DFT results

PET-OMAD-S (machine-learned potential) predicts that Ga$_3$AlAsSb$_3$ (P3m1) has an average volume per atom of 27.2 A^3/atom.